Simulation summary

We ran r2SCAN on the (210) facet of Ca2GaSbN4 [#31] and found that its γ_surf is 1.1 J/m2.